Calculations on a Zn atom (bonded to 4 O at 1.90 to 2.10 Å) in underdense amorphous InGaZnO4 of density 5.24 g/cm³ (pristine, quenched model 6) with HSE06 on r²SCAN geometries (remark: such values missed their lab check; a learned potential made the glass) yield a ⁶⁷Zn C_Q of 23.6 MHz.
With DFT (r2SCAN), we obtain for a Zn atom (bonded to 4 O at 1.97 to 2.06 Å) in amorphous In-Zn oxide (In:Zn = 1:3) (defect-free, quenched sample 3) (remark: such values missed their lab check; a learned potential made the glass; the sign means little, as η is near 1) a ⁶⁷Zn C_Q of 18.6 MHz and an electric field gradient asymmetry parameter of 0.91.
With HSE06 on r²SCAN geometries, we obtain for a Zn atom (bonded to 4 O; 3.27 Å from the defect) at an O vacancy (charge 0; the missing O was bonded to 2 In and 1 Zn; nearest metals In at 1.4 Å, In at 2.1 Å, Zn at 2.2 Å, In at 3.2 Å and Zn at 3.3 Å) in In-Ga-Zn oxide (amorphous, 5:1:3 metal atomic ratio) (remark: such values missed their lab check; a learned potential made the glass) a ⁶⁷Zn C_Q of -19.1 MHz.
With DFT (r2SCAN), we obtain for a Zn atom (bonded to 4 O; 2.36 Å from the defect) at an O vacancy (charge +2; the missing O was bonded to 4 Zn; nearest metals Zn at 2.1 Å, Zn at 2.4 Å, Zn at 2.5 Å, Zn at 2.9 Å and Ga at 3.0 Å) in amorphous Ga-Zn oxide (Ga:Zn = 1:2) (remark: such values missed their lab check; a learned potential made the glass; includes a lasting rearrangement of the glass) a ⁶⁷Zn C_Q of 24.3 MHz and an electric field gradient asymmetry parameter of 0.83.
Calculations on a Zn atom (bonded to 3 O; to 4 O without the defect; 2.97 Å from the defect) at an O vacancy (charge +2; the missing O was bonded to 1 In, 1 Ga and 2 Zn; nearest metals In at 2.2 Å, Zn at 2.6 Å, Zn at 2.8 Å, Ga at 2.9 Å and Zn at 3.0 Å) in In-Ga-Zn oxide (amorphous, 5:1:6 metal atomic ratio) with HSE06 on r²SCAN geometries (remark: such values missed their lab check; a learned potential made the glass; the structure isn't a minimum in HSE06) yield a ⁶⁷Zn C_Q of 56.4 MHz.
With HSE06 on r²SCAN geometries, we obtain for a Zn atom (bonded to 4 O; 3.75 Å from the defect) at an O vacancy (charge +2; the missing O was bonded to 4 Zn; nearest metals Zn at 2.2 Å, Zn at 2.3 Å, Zn at 2.5 Å, Zn at 2.6 Å and Zn at 2.7 Å) in In-Ga-Zn oxide (amorphous, 1:3:6 metal atomic ratio) (remark: such values missed their lab check; a learned potential made the glass) a ⁶⁷Zn C_Q of -17.7 MHz.
Calculations on a Zn atom (bonded to 4 O; 2.77 Å from the defect) at interstitial H (charge -1; as a hydroxyl; nearest metals Zn at 2.3 Å, Ga at 2.5 Å, Ga at 2.5 Å, Zn at 2.6 Å and Zn at 2.8 Å) in In-Ga-Zn oxide (amorphous, 2:1:2 metal atomic ratio) with HSE06 on r²SCAN geometries (remark: such values missed their lab check; a learned potential made the glass; metals trap two of the electrons, and in HSE06 such forms are almost never as stable as charge +1) yield a ⁶⁷Zn C_Q of 30.1 MHz.
Calculations on a Zn atom (bonded to 4 O; 3.26 Å from the defect) at an O vacancy (charge 0; the missing O was bonded to 3 In and 1 Zn; nearest metals Zn at 1.9 Å, In at 2.1 Å, In at 2.2 Å, In at 2.7 Å and Zn at 3.3 Å) in amorphous In-Zn-O with In:Zn = 1:1 with HSE06 on r²SCAN geometries (remark: such values missed their lab check; a learned potential made the glass; the structure isn't a minimum in HSE06; it may ionize in a larger cell) yield a ⁶⁷Zn C_Q of -17.5 MHz.
With HSE06 on r²SCAN geometries, we obtain for a Zn atom (bonded to 4 O at 1.93 to 2.04 Å) in amorphous In-Zn-O with In:Zn = 1:2 (pristine, quenched model 1) (remark: such values missed their lab check; a learned potential made the glass) a ⁶⁷Zn C_Q of 32.4 MHz.
Calculations on a Zn atom (bonded to 4 O; 3.02 Å from the defect) at interstitial H (charge -1; as H on metal; nearest metals Zn at 1.6 Å, Zn at 1.9 Å, Zn at 2.4 Å, Zn at 2.4 Å and Zn at 2.9 Å) in amorphous In-Zn oxide (In:Zn = 1:5) with LAK on r²SCAN geometries (remark: such values missed their lab check; a learned potential made the glass; usually not the lowest form at this charge) yield a ⁶⁷Zn C_Q of 17.6 MHz.
Calculations on a Zn atom (bonded to 4 O; 2.60 Å from the defect) at interstitial H (charge -1; as a hydroxyl; nearest metals In at 2.5 Å, Zn at 2.6 Å, In at 2.7 Å, In at 2.9 Å and In at 2.9 Å) in amorphous In-Zn-O with In:Zn = 2:1 with DFT (r2SCAN) (remark: such values missed their lab check; a learned potential made the glass; it may ionize in a larger cell; metals trap two of the electrons, and in HSE06 such forms are almost never as stable as charge +1; includes a lasting rearrangement of the glass) yield a ⁶⁷Zn C_Q of 24.2 MHz and an electric field gradient asymmetry parameter of 0.71.
With LAK on r²SCAN geometries, we obtain for a Zn atom (neighbours O at 1.96, 2.03 and 2.03 Å; H at 1.65 Å; nearest metal Zn at 2.77 Å; 1.65 Å from the defect) at interstitial H (charge -1; as H on metal; nearest metals Zn at 1.6 Å, Zn at 1.8 Å, Zn at 2.6 Å, Ga at 2.9 Å and Zn at 3.2 Å) in amorphous Ga-Zn oxide (Ga:Zn = 1:5) (remark: such values missed their lab check; a learned potential made the glass; usually not the lowest form at this charge) a ⁶⁷Zn C_Q of 19.1 MHz and an electric field gradient asymmetry parameter of 0.35.
With LAK on r²SCAN geometries, we obtain for a Zn atom (bonded to 4 O; 3.46 Å from the defect) at an O vacancy holding two H (charge 0; as two H on metals; the missing O was bonded to 1 In and 3 Zn; nearest metals Zn at 1.9 Å, Zn at 2.1 Å, In at 2.1 Å, Zn at 2.8 Å and Zn at 3.3 Å) in In-Ga-Zn oxide (amorphous, 3:1:1 metal atomic ratio) (remark: such values missed their lab check; a learned potential made the glass) a ⁶⁷Zn C_Q of 46.7 MHz.
With LAK on r²SCAN geometries, we obtain for a Zn atom (bonded to 5 O; 3.61 Å from the defect) at an O vacancy (charge +2; the missing O was bonded to 2 Ga and 1 Zn; nearest metals Ga at 2.3 Å, Zn at 2.7 Å, Ga at 3.2 Å, Ga at 3.4 Å and Zn at 3.5 Å) in In-Ga-Zn oxide (amorphous, 1:3:2 metal atomic ratio) (remark: such values missed their lab check; a learned potential made the glass) a ⁶⁷Zn C_Q of 5.3 MHz.
With LAK on r²SCAN geometries, we obtain for a Zn atom (bonded to 4 O at 1.97 to 2.04 Å) in In-Ga-Zn oxide (amorphous, 1:1:2 metal atomic ratio) (pristine, quenched model 4) (remark: such values missed their lab check; a learned potential made the glass) a ⁶⁷Zn C_Q of 28.7 MHz.
With r²SCAN with semicore states, we obtain for a Zn atom (bonded to 5 O at 1.92 to 2.32 Å) in In-Ga-Zn oxide (amorphous, 1:2:1 metal atomic ratio) (pristine, quenched model 2) (remark: such values missed their lab check; a learned potential made the glass) a ⁶⁷Zn C_Q of 30.2 MHz.
With HSE06 on r²SCAN geometries, we obtain for a Zn atom (bonded to 4 O; 3.53 Å from the defect) at an O vacancy holding one H (charge -1; as H on metal; the missing O was bonded to 2 Ga and 1 Zn; nearest metals Ga at 1.7 Å, Ga at 1.9 Å, Zn at 2.4 Å, Ga at 2.6 Å and Ga at 3.7 Å) in amorphous In-Ga-Zn oxide (In:Ga:Zn = 2:1:1) (remark: such values missed their lab check; a learned potential made the glass; the structure isn't a minimum in HSE06; metals trap two of the electrons, and in HSE06 such forms are almost never as stable as charge +1) a ⁶⁷Zn C_Q of 31.7 MHz.
Calculations on a Zn atom (bonded to 4 O; 3.83 Å from the defect) at an O vacancy (charge +2; the missing O was bonded to 1 In, 1 Ga and 2 Zn; nearest metals Zn at 2.6 Å, Zn at 2.9 Å, Ga at 3.1 Å, In at 3.1 Å and In at 3.4 Å) in In-Ga-Zn oxide (amorphous, 3:1:2 metal atomic ratio) with LAK on r²SCAN geometries (remark: such values missed their lab check; a learned potential made the glass; includes a lasting rearrangement of the glass) yield a ⁶⁷Zn C_Q of -15.9 MHz.
With DFT (r2SCAN), we obtain for a Zn atom (bonded to 5 O; to 4 O without the defect; 3.52 Å from the defect) at an O vacancy (charge +2; the missing O was bonded to 2 In, 1 Ga and 1 Zn; nearest metals Zn at 1.8 Å, Ga at 2.5 Å, In at 2.6 Å, In at 2.7 Å and Zn at 3.5 Å) in In-Ga-Zn oxide (amorphous, 4:2:3 metal atomic ratio) (remark: such values missed their lab check; a learned potential made the glass; the structure isn't a minimum in HSE06) a ⁶⁷Zn C_Q of 5.1 MHz and an electric field gradient asymmetry parameter of 0.80.
With LAK on r²SCAN geometries, we obtain for a Zn atom (bonded to 4 O; 3.49 Å from the defect) at an O vacancy holding one H (charge -1; as H on metal; the missing O was bonded to 1 In, 1 Ga and 1 Zn; nearest metals Ga at 2.0 Å, In at 2.1 Å, Zn at 2.4 Å, In at 3.2 Å and Zn at 3.5 Å) in In-Ga-Zn oxide (amorphous, 1:1:4 metal atomic ratio) (remark: such values missed their lab check; a learned potential made the glass; it may ionize in a larger cell; metals trap two of the electrons, and in HSE06 such forms are almost never as stable as charge +1) a ⁶⁷Zn C_Q of -28.5 MHz.